Computed values

| crystal | space group | system | theory | remark | result |
|---|---|---|---|---|---|
| tetragonal Pb2FeTaO6 | P4/mmm | - | r2SCAN+SOC | not the ground state | electronic DOS in a window of about ±0.2 eV centered on the Fermi energy 0.105 states/eV per atom; largest absolute orbital contribution to an atom's magnetic moment 0.025 Bohr magnetons |
| tetragonal Cu3Ag | I4/mmm | on the lattice of Cu3In | DFT (PBEsol) | - | electronic DOS in a window of about ±0.2 eV centered on the Fermi energy 0.321 states/eV per atom |
| orthorhombic TiMo7 | Cmmm | - | TPSS | - | electronic DOS in a window of about ±0.2 eV centered on the Fermi energy 0.707 states/eV per atom |
| AuCuFe2O4 | P-6m2 | -2.4% biaxial strain in the (0001) plane | DFT-LDA | - | electronic DOS in a window of about ±0.2 eV centered on the Fermi energy 1.097 states/eV per atom; spin polarisation of the electronic states near the Fermi level -70.62 %; largest local spin magnetic moment μ_spin 1.313 Bohr magnetons |
| tetragonal CuTi2Sb3 | P-4m2 | +3.6% shear strain between [100] and [001] | DFT (PBEsol) | - | electronic DOS in a window of about ±0.2 eV centered on the Fermi energy 0.766 states/eV per atom; strain energy Es 3.944 meV atom⁻¹; shear stress σs 1.829 GPa |
| tetragonal PdRu8 | I4/mmm | - | MVS | - | electronic DOS in a window of about ±0.2 eV centered on the Fermi energy 1.059 states/eV per atom |
| trigonal Ru2AgCu5 | P3m1 | +3% uniaxial strain along [0001] | DFT-LDA | - | electronic DOS in a window of about ±0.2 eV centered on the Fermi energy 0.776 states/eV per atom; strain energy Es 8.124 meV atom⁻¹; axial stress under uniaxial loading (tensile positive) 7.213 GPa |
| Y2Cr2C3 | C2/m | - | HSEsol | - | electronic DOS in a window of about ±0.2 eV centered on the Fermi energy 0.433 states/eV per atom |
| orthorhombic BaAgPbGa2 | Imm2 | - | vdW-DF | - | electronic DOS in a window of about ±0.2 eV centered on the Fermi energy 0.428 states/eV per atom |
| tetragonal VPt5Ag2 | I4/mmm | - | HSE06 hybrid DFT | - | electronic DOS in a window of about ±0.2 eV centered on the Fermi energy 0.640 states/eV per atom |
| orthorhombic RuAlCo | Pmm2 | - | DFT (PBEsol) | not the ground state | electronic DOS in a window of about ±0.2 eV centered on the Fermi energy 0.636 states/eV per atom; spin polarisation of the electronic states near the Fermi level 2.84 %; largest local spin magnetic moment μ_spin 1.001 Bohr magnetons |
| orthorhombic Mn2Ni4PtPd | Pmmm | +0.75% biaxial strain in the (001) plane | r2SCAN meta-GGA | - | electronic DOS in a window of about ±0.2 eV centered on the Fermi energy 0.539 states/eV per atom; spin polarisation of the electronic states near the Fermi level -29.72 %; largest local spin magnetic moment μ_spin 3.856 Bohr magnetons; strain energy Es 1.078 meV atom⁻¹; average in-plane stress (σxx + σyy)/2 (tensile > 0) 1.770 GPa |